Simulation summary

Y2Sc2Ge2N (I4/mmm), neutral Y-on-Sc antisite defect (YSc), 35-atom simulation cell, with respect to the elemental phases by WC (remark: doubtful: it includes the strain energy of another functional's geometry) → defect formation energy 0.77 eV
Zr4IrGa (P4/mcc), neutral Ir-on-Ga antisite defect (IrGa), 24-atom simulation cell, with respect to the elemental phases by optPBE-vdW → defect formation energy -0.73 eV
Ga5AlNP5 (Pm), neutral Li interstitial, 24-atom cell, from the pure elements by DFT-PBEsol → defect formation energy -0.01 eV
BaGa2B2O7 (Cmcm), neutral Ga vacancy (VGa), 24-atom simulation cell, with respect to the elemental phases by DFT-r2SCAN → defect formation energy 10.31 eV
SnGe (P-6m2), neutral Cu interstitial, 36-atom cell, Ge-rich by DFT-HSE06 (remark: doubtful: it includes the strain energy of another functional's geometry) → defect formation energy 1.22 eV
ZrSnS3Se (Cm), neutral Se vacancy (VSe), 36-atom simulation cell, with respect to the elemental phases by HSE06+D3(BJ) (remark: doubtful: it includes the strain energy of another functional's geometry) → defect formation energy 1.76 eV
Ca2Pt3CuAs4 (P-4m2), neutral Cu-on-As antisite (site 1 of 3), 30-atom cell, from the pure elements by DFT-r2SCAN → defect formation energy 0.50 eV
Y2Ni3AlSi4 (P-4m2), neutral Si vacancy (VSi) (site 1 of 3), 30-atom simulation cell, with respect to the elemental phases by DFT-PBEsol → defect formation energy 2.57 eV
LaRhIn (P31m), neutral La-on-In antisite defect (LaIn), 27-atom simulation cell, with respect to the elemental phases by PET-MAD-S 1.6 (machine-learned potential) → defect formation energy 0.51 eV
Pb6SSeTe4 (P1), neutral Pb-on-Te antisite defect (PbTe) (site 4 of 4), 36-atom simulation cell, with respect to the elemental phases by DFT-PBEsol (remark: doubtful) → defect formation energy 1.89 eV
Sc2SbS (R3m), neutral Sc vacancy (VSc) (site 2 of 2), 28-atom simulation cell, with respect to the elemental phases by DFT-HSE06 (remark: doubtful: it includes the strain energy of another functional's geometry) → defect formation energy 2.34 eV
Mo3Ni (Pm-3n), neutral Ni vacancy (VNi), 32-atom simulation cell, Mo-rich chemical potentials by r²SCAN+SOC → defect formation energy 3.01 eV
AgInSn (P2/m), neutral In vacancy (VIn), 24-atom simulation cell, with respect to the elemental phases by PET-MAD-S 1.6 (machine-learned potential) → defect formation energy 0.60 eV
Nb2Mo3S7Se3, neutral S vacancy (VS) (site 6 of 7) in a sheet, 30-atom simulation cell, with respect to the elemental phases by r²SCAN+D3(BJ) → defect formation energy 3.18 eV
Mo3Se3I (R-3), neutral Mo vacancy (VMo), 28-atom simulation cell, with respect to the elemental phases by DFT-r2SCAN → defect formation energy 2.14 eV
Mn5Fe3 (Cmmm), neutral N interstitial, 32-atom cell, Mn-rich by r²SCAN+rVV10 (remark: doubtful: it includes the strain energy of another functional's geometry) → defect formation energy -1.18 eV
La2Pd4GaAl3 (C222), neutral Pd vacancy (site 1 of 3), 30-atom cell, from the pure elements by DFT-r2SCAN → defect formation energy 1.79 eV
Ca2Au3Sn2 (C2/m), neutral Ca-on-Sn antisite defect (CaSn) (13-fold site), 42-atom simulation cell, with respect to the elemental phases by PET-OMAD-S (machine-learned potential) → defect formation energy -0.15 eV
ordered MoGe0.75Si1.25 (P4mm), neutral Mo-on-Ge antisite defect (MoGe) (site 3 of 3), 48-atom simulation cell, with respect to the elemental phases by r²SCAN+D3(BJ)-ATM → defect formation energy 2.75 eV
In6P2As3Sb (P1), neutral Sb-on-As antisite defect (SbAs) (site 2 of 3), 24-atom simulation cell, with respect to the elemental phases by DFT-r2SCAN → defect formation energy 0.52 eV
Ca2LaFeO6 (R-3), neutral O vacancy (VO), 40-atom simulation cell, with respect to the elemental phases by DFT-HSE06 (remark: not the ground state; doubtful: it includes the strain energy of another functional's geometry) → defect formation energy 0.53 eV
Y4AlS3 (Cmmm), neutral interstitial Y (Y_i), 32-atom simulation cell, with respect to the elemental phases by SOGGA (remark: doubtful: it includes the strain energy of another functional's geometry) → defect formation energy 3.22 eV
NaLiY2F8 (Cmcm), neutral interstitial Li (Li_i), 24-atom simulation cell, with respect to the elemental phases by r²SCAN+D3(BJ) → defect formation energy 1.16 eV
MoRhP (Pnma), neutral Rh vacancy (VRh), 24-atom simulation cell, with respect to the elemental phases by DFT-r2SCAN → defect formation energy 1.83 eV